First-principles data

[MACE-MPA-0 (machine-learned potential)] TiGeO4 (space group Cm), neutral O vacancy (site 1 of 8), 36-atom cell, from the pure elements: ΔEf = 3.84 eV